DFT results

| formula | symmetry | method | mean free path of electrons at 300 K in r2SCAN [nm] |
|---|---|---|---|
| orthorhombic ScNbB$_4$ | Immm | phonons alone in r2SCAN, at 300 K | 28.0 |
| antifluorite Rh$_2$P | - | phonons alone in r2SCAN, at 300 K | 24.8 |
| orthorhombic Ni$_2$InSb | Pmma | phonons alone in r2SCAN, at 300 K | 14.4 |
| orthorhombic NaAgAl | Cmcm | phonons alone in r2SCAN, at 300 K | 15.1 |
| hexagonal MgNbB$_4$ | P6/mmm | phonons alone in r2SCAN, at 300 K | 7.6 |
| ThPd2Si2 | I4/mmm | phonons alone in r2SCAN, at 300 K | 7.8 |
| tetragonal ScSn | I4$_1$/amd | phonons alone in r2SCAN, at 300 K | 14.8 |
| cubic RhCuBe$_2$ | Fm-3m | phonons alone in r2SCAN, at 300 K | 12.2 |
| orthorhombic HfSi | Cmcm | phonons alone in r2SCAN, at 300 K | 20.1 |
| CaPd3 | Pm-3m | phonons alone in r2SCAN, at 300 K | 16.6 |
| tetragonal Ti$_3$Tc$_2$Ag$_7$ | P4/mmm | phonons alone in r2SCAN, at 300 K | 13.7 |
| hexagonal YbGa$_3$ | P6$_3$/mmc | phonons alone in r2SCAN, at 300 K | 5.4 |